Computed values

At the HSE06 level, Nb on the Ta site (NbTa) (next to 12 Pd) in Au2Pd7Ta3 in I4/mmm, No. 139 (1 in 6) shows a DOS near EF (about ±0.4 eV) of 0.383 states/eV per atom. At the r2SCAN level, a neutral Zr-on-Hf antisite in Y2HfZrN4 in P2/m (32-atom cell) shows a DOS near EF (about ±0.4 eV) of 0.222 states/eV per atom. At the HISS level, Co substituting for V in V in Im-3m (12.5% Co) shows a DOS near EF (about ±0.4 eV) of 0.827 states/eV per atom. According to r2SCAN+SOC, AuPt in Pmmn, No. 59 has a DOS near EF (about ±0.4 eV) of 0.794 states/eV per atom. At the HSE03 level, AlRh5 in Cmmm, No. 65 shows a DOS near EF (about ±0.4 eV) of 0.820 states/eV per atom. At the HSE12s level, Ni on the Pd site (NiPd) in BPd2 in Pnnm, No. 58 (12.5% Ni) shows a DOS near EF (about ±0.4 eV) of 0.209 states/eV per atom. According to PBEsol, Y on the Ba site (YBa) (9-fold site) in Al5Ba5P in P-6m2, No. 187 (1 in 15) has a DOS near EF (about ±0.4 eV) of 0.472 states/eV per atom. According to r2SCAN, InMnMoO6Sc in R3, No. 146 has a DOS near EF (about ±0.4 eV) of 0.287 states/eV per atom, a degree of spin polarisation around EF of 100 %, a maximum spin magnetic moment on a single atom of 4.383 μB and a mixing enthalpy with respect to R3 Sc2MnMoO6 and R3 In2MnMoO6 of 7.312 meV/atom. According to rev-vdW-DF2, Mg3Ir2RhSn3 in P-62m has a DOS near EF (about ±0.4 eV) of 0.427 states/eV per atom. At the MS2 level, N2Ru in Pnnm, No. 58 shows a DOS near EF (about ±0.4 eV) of 0.386 states/eV per atom. According to HSE06, a neutral Hf vacancy (VHf) in HfP2Sb2Zr3 in P3m1, No. 156 (32-atom cell) has a DOS near EF (about ±0.4 eV) of 0.367 states/eV per atom. According to HSE06, Ni3RuSi4Y2 in P-4m2, No. 115 has a DOS near EF (about ±0.4 eV) of 0.281 states/eV per atom. According to TM, Ti on the Nb site (TiNb) in cubic BaNbO3 (25% Ti) has a DOS near EF (about ±0.4 eV) of 0.262 states/eV per atom. At the vdW-DF-C09 level, Ta on the Y site (TaY) (next to 10 Ga and 3 Ni) in Ga4NiRuY2 in Amm2, No. 38 (1 in 8) shows a DOS near EF (about ±0.4 eV) of 0.603 states/eV per atom. According to PBEsol, a neutral Y vacancy (VY) in Cu3O4Y in Pm-3n, No. 223 (32-atom cell) has a DOS near EF (about ±0.4 eV) of 0.446 states/eV per atom. At the PBEsol level, a neutral Cu self-interstitial (Cu_i) in BCuIr in Fdd2, No. 43 (24-atom cell) shows a DOS near EF (about ±0.4 eV) of 0.254 states/eV per atom.